crystal & symmetry & case & functional & remark & DOS within ~0.4 eV of E$_{F}$ [states/eV per atom] \\
\hline
Hf$_{2}$Zr$_{5}$CN$_{6}$ & Cm, No. 8 & (001) in-plane biaxial strain of -2.4% & PBE & - & 0.274 \\
Ca$_{3}$AsBiO$_{7}$ & I4mm, No. 107 & - & r²SCAN & - & 0.109 \\
HfTa$_{4}$NbC$_{6}$ & P3m1, No. 156 & +1.2% [11$\bar{2}$0] uniaxial strain & PBE & - & 0.301 \\
W2Sn2SeTe7 & P3m1 & - & rev-vdW-DF2 & - & 0.409 \\
Ba$_{3}$HfNb$_{2}$O$_{9}$ & P4/mmm, No. 123 & - & r2SCAN+rVV10 & - & 0.174 \\
Th$_{3}$Cd$_{5}$ & Cmcm, No. 63 & - & r²SCAN & - & 0.879 \\
Co6ZrSiGe5 & P6mm & +3% biaxial strain in the (0001) plane, other dimensions held & PBEsol & doubtful: the average over energy may be far from the value at the Fermi level itself, and can even change the other way & 0.764 \\
NbTi5O12 & C2/m & - & PBEsol & doubtful: the average over energy may be far from the value at the Fermi level itself, and can even change the other way & 0.274 \\